Compound & System & Theory & Remark & log10 of the net turnover frequency in s⁻¹ at 150 °C, neglecting competing reactions & log10 of the net turnover frequency in s⁻¹ at 250 °C, neglecting competing reactions & log10 of the net turnover frequency in s⁻¹ at 350 °C, neglecting competing reactions \\
\hline
amorphous SiO2 with 4.1 OH/nm² & reaction O-[C3H9Si]* + Al(iBu)3 → O-Al(iBu)2* + [C3H9Si]iBu (Al(iBu)3 = triisobutylaluminium) at a full inhibitor layer of (dimethylamino)trimethylsilane (bound by SiMe3(NMe2) + H* → SiC3H9* + C2H7N; 2.8 per nm²), less one molecule per cell,, 1.45 nm² cell, gas at 10 Pa & transition-state theory on r²SCAN+rVV10 & not checked against measurements; includes a rearrangement of the surface; one patch of a glass that a learned potential made; the slab has a lower form; with estimated vibrations & -21.6 & -18.2 & -15.9 \\